Task: estimate the r2SCAN+rVV10 result for the reaction Ru(tmm)(CO)3 → RuC7H6O3* (in which the surface's O-H bond parts; Ru(tmm)(CO)3 = tricarbonyl(trimethylenemethane)ruthenium) at a full inhibitor layer of aniline (bound by aniline + OH* → C6H6N* + H2O; 3.3 per nm²) on hexagonal La2O3(0001) surface with a hydroxyl density of 10.0 OH/nm² (lateral cell area: 1.20 nm²) (remark: the inhibitors move aside, over an unknown barrier; the slab has a lower form; the surface has many forms, and lower ones may exist).
Answer: reacting C-O distance at the transition state 1.76 Å and reacting O-H distance at the transition state 0.99 Å